{"formula": "IrNiCuAl", "sg": "P4mm, No. 99", "xc": "PW91", "density of electronic states g(E) within roughly 0.2 eV on either side of the Fermi level [states/eV per atom]": 0.656, "mean magnitude of the group velocity on the Fermi surface [10⁵ m/s]": 3.222}
{"formula": "ZnGePAs", "sg": "I212121, No. 24", "case": "uniaxially strained by -2% along [010]", "xc": "SevenNet-l3i5 (machine-learned potential)", "average volume per atom [Å3/atom]": 21.8}
{"formula": "HfTaSi4", "sg": "F222, No. 22", "case": "shear strain of +3.6% between the [100] and [010] directions", "xc": "PET-OMat-S (machine-learned potential)", "E_strain [meV per atom]": 6.393, "shear stress [GPa]": 3.685}
{"formula": "O'3-NaNiO2", "sg": "C2/m, No. 12", "case": "biaxial ε∥ = -2.4%, (001) plane", "xc": "r²SCAN", "total magnetic moment per atom [Bohr magnetons per atom]": 0.25}